DFT results

A neutral Al vacancy in AlCu (space group R-3m) (32-atom cell, Al-rich) was studied in DFT-PBEsol, where its ΔEf equals 1.31 eV.
Within SevenNet-l3i5+D3(BJ) (machine-learned potential), a neutral interstitial C atom in MoSi2-type FeAl2 (27-atom host supercell, chemical potentials taken from the elemental phases) is found to have a ΔEf of 1.93 eV.
Within DFT-PBEsol, neutral P on the Au site in InAuAl2P4 (space group Pmm2, No. 25) (32-atom host supercell, chemical potentials taken from the elemental phases) is found to have a ΔEf of -0.74 eV.
A neutral Re-site vacancy in cubic ReO3 (32-atom supercell, Re-rich conditions) was studied in DFT-PBE, where its ΔEf equals 11.43 eV.
A neutral Li-site vacancy in Li2Ca (space group Fd-3m, No. 227) (24-atom supercell, Li-rich conditions) was studied in DFT (LDA) (remark: doubtful: it includes the strain energy of another functional's geometry), where its ΔEf equals 0.71 eV.
A neutral Pd-site vacancy in PtPdSi (space group I-4m2, No. 119) (24-atom host supercell, chemical potentials taken from the elemental phases) was studied in MACE-MPA-0 (machine-learned potential) (remark: doubtful), where its ΔEf equals 1.40 eV.
A neutral Hf-site vacancy in HfTiN (space group Pmn21, No. 31) (24-atom host supercell, chemical potentials taken from the elemental phases) was studied in DFT-PBE, where its ΔEf equals 3.45 eV.
A neutral Li-site vacancy in a sheet of LiOH (24-atom host supercell, chemical potentials taken from the elemental phases) was studied in SCAN (remark: doubtful: it includes the strain energy of another functional's geometry), where its ΔEf equals 5.54 eV.
A neutral O interstitial in Ag5CuSn2 (space group Pmm2) (32-atom cell, from the pure elements) was studied in SevenNet-l3i5 (machine-learned potential), where its ΔEf equals -0.66 eV.
Within PBE+D3(BJ), a neutral Te-on-Sb antisite (site 1 of 2) in Bi2Sb2S3Te3 (space group Cm) (30-atom cell, from the pure elements) is found to have a ΔEf of 1.08 eV.
A neutral Si-site vacancy (next to 3 Ni and 4 Pt) in PtNiSi (space group P3m1, No. 156) (24-atom host supercell, chemical potentials taken from the elemental phases) was studied in r²SCAN+rVV10 (remark: doubtful: it includes the strain energy of another functional's geometry), where its ΔEf equals 2.82 eV.
A neutral Ga-site vacancy in Cu2AlGaS4 (space group P-3m1, No. 164) (32-atom host supercell, chemical potentials taken from the elemental phases) was studied in AM05 (remark: doubtful: it includes the strain energy of another functional's geometry), where its ΔEf equals 4.01 eV.
Neutral C on the Si site (next to 4 C) in CSi2 (space group P3m1, No. 156) (24-atom supercell, Si-rich conditions) was studied in MACE-MPA-0 (machine-learned potential), where its ΔEf equals 3.23 eV.
A neutral Li interstitial in SC16 GaAs (space group Pa-3) (32-atom cell, As-rich) was studied in DFT-PBEsol, where its ΔEf equals 0.54 eV.
A neutral In-site vacancy (3-fold site) in In2NAs (space group R3m, No. 160) (-2% biaxial strain in the (0001) plane of the ordered structure, 28-atom supercell, referenced to the pure elements) was studied in DFT-r2SCAN, where its ΔEf equals 2.57 eV.
A neutral Sc-on-Hg antisite (site 1 of 2) in ZrScHg6 (space group P-6m2) (24-atom cell, from the pure elements) was studied in vdW-DF (remark: doubtful: it includes the strain energy of another functional's geometry), where its ΔEf equals -0.51 eV.
A neutral interstitial O atom in Ta2BP (space group R-3m, No. 166) (28-atom host supercell, chemical potentials taken from the elemental phases) was studied in DFT-PBEsol, where its ΔEf equals -0.74 eV.
Within DFT-PBEsol, a neutral Ge vacancy (site 2 of 2) in Ge2SSe (space group Cm) (36-atom cell, from the pure elements) is found to have a ΔEf of 0.61 eV.
Within DFT (LDA), a neutral Si-site vacancy (4-fold site) in GeSi5N8 (space group R-3m, No. 166) (28-atom host supercell, chemical potentials taken from the elemental phases) (remark: doubtful: it includes the strain energy of another functional's geometry) is found to have a ΔEf of 10.48 eV.
A neutral As-site vacancy (site 4 of 6) in InGa5As6 (space group P1, No. 1) (24-atom host supercell, chemical potentials taken from the elemental phases) was studied in DFT-PBE (remark: doubtful: it includes the strain energy of another functional's geometry), where its ΔEf equals 2.70 eV.
Within TPSS, a neutral Sn-site vacancy in NiAs-type PtSn (32-atom supercell, Sn-rich conditions) (remark: doubtful: it includes the strain energy of another functional's geometry) is found to have a ΔEf of 2.68 eV.
Within SevenNet-0 (machine-learned potential), a neutral S-site vacancy (next to 3 W) in NbWS2Se2 (space group P3m1, No. 156) (24-atom host supercell, chemical potentials taken from the elemental phases) (remark: doubtful: it includes the strain energy of another functional's geometry) is found to have a ΔEf of 2.86 eV.
A neutral N-site vacancy (site 3 of 4) in GeSi2N4 (space group P21/m, No. 11) (28-atom host supercell, chemical potentials taken from the elemental phases) was studied in DFT-PBEsol (remark: doubtful), where its ΔEf equals 4.66 eV.
Within DFT-PBEsol, a neutral B-on-As antisite (site 3 of 4) in GaB5As6 (space group Pmm2) (24-atom cell, from the pure elements) (remark: doubtful) is found to have a ΔEf of 2.42 eV.
A neutral Al-site vacancy in LiAl (space group I41/amd, No. 141) (in-plane strain: -0.75% biaxial, plane: (001), cell size: 32 atoms, μ_Al at the Al-rich limit) was studied in DFT-r2SCAN (remark: doubtful: it includes the strain energy of another functional's geometry), where its ΔEf equals 0.93 eV.
Within DFT-PBEsol, a neutral Hf vacancy (site 1 of 2) in Hf3ZrO8 (space group I-42m) (24-atom cell, from the pure elements) is found to have a ΔEf of 17.04 eV.
Within MACE-MPA-0+D3(BJ) (machine-learned potential), a neutral Sb-on-As antisite in In2AsSb (space group P3m1) (36-atom cell, from the pure elements) is found to have a ΔEf of 0.24 eV.
Within DFT-r2SCAN, a neutral Te-site vacancy (site 3 of 4) in Cd3Zn3Se2Te4 (space group P3m1, No. 156) (36-atom host supercell, chemical potentials taken from the elemental phases) (remark: doubtful: it includes the strain energy of another functional's geometry) is found to have a ΔEf of 3.27 eV.
A neutral S-site vacancy in TaPtS2Se2 (space group P-3m1, No. 164) (24-atom host supercell, chemical potentials taken from the elemental phases) was studied in PBE+D3(BJ), where its ΔEf equals 2.05 eV.
Within DFT (LDA), a neutral Sb-site vacancy in K3TaSb2O9 (space group P-3m1, No. 164) (30-atom host supercell, chemical potentials taken from the elemental phases) is found to have a ΔEf of 13.64 eV.
A neutral Ta vacancy in TaB (space group Fm-3m) (32-atom cell, Ta-rich) was studied in SevenNet-0 (machine-learned potential), where its ΔEf equals 6.40 eV.
A neutral interstitial H atom in 3C-SiC (54-atom supercell, Si-rich conditions) was studied in PET-OMAD-S (machine-learned potential), where its ΔEf equals 1.57 eV.